Calculations on interstitial He in GaAsO4 (I-4) with r2SCAN yield a binding energy of one added He atom of -0.18 eV, a volume that one added He atom takes up of 8.1 Å³ and a change of the cell's net moment with one He atom added of 0.00 μB.
Calculations on a helium interstitial defect in Ta2WO8 (Cmm2, #35) with r2SCAN yield a binding energy of one added He atom of -0.56 eV, a volume that one added He atom takes up of 0.8 Å³ and a change of the cell's net moment with one He atom added of 0.00 μB.